Calculated properties

formula; symmetry; theory; states at the Fermi level [per eV per atom]
Nb₄FeNi; P4/mcc; r²SCAN; 0.90
RuZn₂Ga; P2₁/m; r²SCAN; 0.26
FeNb₂Se₄; C2/m; r²SCAN; 0.30
TaCrGaC; P3̄m1; r²SCAN; 0.32
VFeRh₂; P4/mmm; r²SCAN; 0.72
TaPt5Zn4; P4/mmm; r²SCAN; 0.29
Hf₃Fe₂Si₃; Cmcm; r²SCAN; 0.42
NiCuZn6; I4/mmm; r²SCAN; 0.22
MgTi4Se8; R-3m; r²SCAN; 0.47
KPd2P2; C2/m; r²SCAN; 0.27
AgAl; R3̄m; r²SCAN; 0.25
Eu₂Ir₂O₇; Fd3̄m; r²SCAN; 1.07
Sr2MgCu4Ge3; P-4m2; r²SCAN; 0.40
La₃Ga₃Si₂; Cmcm; r²SCAN; 0.58
Hg₂CdSe₃; Cc; r2SCAN+rVV10; 0.004
Zr₂Ti₄In₃N₃; C2/c; r²SCAN; 0.47
YNiB4; Cmmm; r²SCAN; 0.33
Sr₃Pd₄P₄; Pmmm; r²SCAN; 0.26
Y₃MgN; Cmmm; r²SCAN; 0.62
La8IrPt2C; P2/m; r²SCAN; 0.96
Hf₅Zr₅Ga₆; Amm2; r²SCAN; 0.71
Ta₂NbRh; Ama2; r²SCAN; 0.42
V₁₂Fe₃Co; Pmmm; r²SCAN; 0.72
Mg2Pt2Zn3; C2/m; r²SCAN; 0.22